DFT results

Crystal; Symmetry; System; Theory; Remark; Result
AlSb; F-43m, no. 216; lattice Sb atom given an initial recoil energy, coordination 4 Al, 144-atom box, 0 K, recoil angle ≈3° to [-1-1-1] and 3° to a PKA-to-neighbor bond vector, impact parameter b = 0.1 Å for Al 2.7 Å ahead; r²SCAN molecular dynamics; -; "peak displacement of the struck atom (14.3 eV recoil) 2.67 Å; peak displacement of the struck atom (17.2 eV recoil) 3.33 Å; peak displacement of the struck atom (20.6 eV recoil) 3.80 Å; peak displacement of the struck atom (22.6 eV recoil) 4.00 Å; peak displacement of the struck atom (24.8 eV recoil) 4.18 Å"
F-for-OH exchanged GaN(10-10) at 6.1 per nm², with one OH on each top Ga and one H on each top N before the exchange; -; reaction OH(surface) + HF(g) → F(surface) + H2O(g), 0.99 nm² slab cell; r²SCAN+rVV10; not checked against measurements; "average reaction energy from zero to this coverage -0.26 eV; mean reaction energy between 4.1 nm⁻² and this coverage -0.25 eV"
free-standing TiO2 in the rutile structure (P42/mnm, (110) slab, thickness = 6 cation layers); -; p(2×1), clean surfaces, 2 substitutional Al at Ti sites with 1 O vacancy per 38 Å² cell, dopants in the surface cation layer; one-shot HSE06 on r²SCAN+rVV10 orbitals and geometries; "not checked against measurements; one-shot gaps come out too wide in this compound; the k-mesh can miss a band edge"; "χ (dopant-side surface) 3.97 eV; far-side electron affinity 4.37 eV; calculated energy band gap (counting any surface states) 3.94 eV"
SiClCH2CHCH2(ads) on the mixed Ni–Si termination of NiSi(010) (unit cell edges b < a < c); -; -; r²SCAN+rVV10//rev-vdW-DF2; the same calculation in rev-vdW-DF2 missed its lab check; formation energy ΔEf with respect to gaseous CH4, SiH4, HCl and H2 -0.26 eV
rutile SnO2(110) fluorinated to a coverage of 9.3 F atoms/nm²; -; reaction Sn* + NH3(g) → Sn(NH3)* at a top Sn atom (originally bonded to 5 O and 1 F), 1.29 nm² slab cell; r²SCAN+rVV10; "not checked against measurements; a state may be metastable; sensitive to the slab's thickness"; reaction energy of ligand uptake -1.06 eV
bare (111) face of Cu2O; -; Cl atom (bonded to Cu of the surface) of reacted Si(nPr)Cl3 (split into C3H7Cl2Si (on Cu and O) and Cl (on Cu)), 0.81 nm⁻² coverage; r²SCAN on r²SCAN+rVV10 geometries; "another termination may be more stable; the surface is metastable, as it has a lower form; includes a rearrangement of the slab; other products may be lower"; "ground-state q_Bader(Cl) -0.59 e; Bader charge on Cl in the core-hole state, including the charge of the hole 0.03 e; adsorbate Bader electron gain in the core-hole state (overstates charge transfer) 0.32"
perovskite BaZrO3 with 1 Zn for Zr and 2 Ta for Zr in 8 formula units; -; lowest arrangement found, stress-free, space group P4/mmm, pseudocubic axes a ≤ b ≤ c; PBEsol on r²SCAN+rVV10 geometries; "not checked against measurements; its symmetry isn't settled"; "mean Born dynamical charge of oxygen in the a direction -2.91 e; average Z*bb(O) -2.90 e; average Born effective charge of O along the c axis -2.90 e"
Al8SbAs7; F-43m, no. 216; Cu_Al, ordered-alloy host, Wyckoff position 16e, coordinated by 3 As and 1 Sb (mean bond length 2.49 Å); r²SCAN; this charge state isn't settled; net atomic charge of Cu from Bader analysis, defect charge state 0 0.22 e
amorphous In-Ga mixed oxide with a molar In-to-Ga ratio of 1:2; -; "O atom (bonded to 1 In and 2 Ga; 2.90 Å from the defect) at interstitial H (charge -1; as H on metal; nearest metals Ga at 1.5 Å, Ga at 2.8 Å, Ga at 3.0 Å, Ga at 3.3 Å and In at 3.4 Å)"; LAK on r²SCAN geometries; "such values missed their lab check; a learned potential made the glass; usually not the lowest form at this charge"; ¹⁷O quadrupole coupling constant (C_Q) 4.58 MHz
hexagonal 2H-MoTe2 (P63/mmc) with Te sites 2.08% occupied by S (5.4×10²⁰ dopants/cm³); -; layered bulk, neutral dopants in a periodic supercell, undoped r2SCAN+rVV10 lattice parameters, without SOC; TASK on r²SCAN+rVV10 geometries; not checked against measurements; number of free carriers each dopant contributes to the host bands 0.00
a single Ag adatom at an A step (with a square microfacet) of Ir(111); -; -; transition-state theory on PBEsol with r²SCAN+rVV10's prefactor; the same calculation in r2SCAN+rVV10 missed its lab check on barriers; "k_hop,down per path (T = 25 °C) 1.6e+09 s⁻¹; k_hop,down per path (T = 100 °C) 6.1e+09 s⁻¹; k_hop,down per path (T = 250 °C) 2.8e+10 s⁻¹"
amorphous In-Ga mixed oxide with a molar In-to-Ga ratio of 3:1; -; In atom (bonded to 6 O at 2.10 to 2.44 Å), quenched structure 8, no defects; HSE06 on r²SCAN geometries; "such values missed their lab check, which had only other elements; a learned potential made the glass"; ¹¹⁵In quadrupolar coupling constant C_Q 297 MHz